hybrid DFT (HSE06) run on monoclinic Ba2LaNbO6 (space group C2/m, No. 12), +2% [100] uniaxial strain finished: maximum first-shell bond length around lanthanum = 2.417 Å, average transverse strain = -0.565 %
DFT-PBEsol run on LaMn2Ge2N (space group Cmmm), -2% biaxial strain in the (001) plane finished: maximum first-shell bond length around lanthanum = 3.417 Å, lattice strain perpendicular to the (001) planes = 1.502 %
DFT-PBEsol run on triclinic LaNiO4 (space group P-1, No. 2), +1% [001] uniaxial strain finished: maximum first-shell bond length around lanthanum = 2.564 Å, average transverse strain = -0.364 %